Simulation summary

Within PBEsol, Si substituting for Ga in V6CrGa in Pm-3 (1 in 4) is found to have an energy of substitution of -1.15 eV. A substitutional Sb impurity at the Te site (site 2 of 5) in ordered Pb4SnSe2.5Te2.5 in No. 1 (sublattice concentration 1/10) was studied in r2SCAN (remark: doubtful: it includes the strain energy of another functional's geometry), where its energy of substitution equals 1.38 eV.